First-principles data

[HISS] nickel(IV) oxide, 2D form, 180°-twisted bilayer, O-on-Ni stacking: ionization energy = 10.48 eV
[r²SCAN+D3(BJ)] PbZnSeTe, 2D form (remark: doubtful): ionization energy = 5.83 eV
[N12-SX] scandium sesquiselenide, 2D form, two stacked monolayers, same orientation, selenium above deeper-lying selenium: ionization energy = 6.79 eV
[MVS] gallium monoselenide, 2D form, two stacked monolayers, same orientation, selenium above deeper-lying selenium: ionization energy = 6.02 eV
[rev-vdW-DF2] Po2Bi2S, 2D form: ionization energy = 5.10 eV
[PBEsol+SOC] PbAt2, 2D form: ionization energy = 5.27 eV
[r²SCAN+D3(BJ)] NbS2H, sheet: ionization energy = 6.94 eV
[DFT (r2SCAN)] ZrSeHI, 2D form, bilayer, 0° twist, Se atop Zr (remark: doubtful): ionization energy = 3.07 eV
[MS0] Mg2Ga2S5, sheet, two layers, parallel, S over S: ionization energy = 5.77 eV
[LAK] InGaSSe2, 2D form, parallel-stacked bilayer, Se on top of Se (remark: doubtful: the smearing may have much effect on the result): ionization energy = 3.75 eV
[rVV10] GaAlSeS, 2D form, 180°-twisted bilayer, Se-on-S stacking (remark: doubtful): ionization energy = 5.18 eV
[rev-vdW-DF2] MgSnSi2O6, 2D form, bilayer, 0° twist, Sn atop Mg (remark: doubtful): ionization energy = 3.21 eV
[DFT (LDA)] Sb2SSe2, 2D form: ionization energy = 5.41 eV
[DFT (LDA)] boron monoselenide, 2D form: ionization energy = 5.78 eV
[hybrid DFT (HSE06)] Ge2SeTe, 2D form (remark: doubtful): ionization energy = 4.22 eV
[r²SCAN+rVV10] SrH2S2, 2D form, bilayer, 0° twist, H atop Sr: ionization energy = 5.49 eV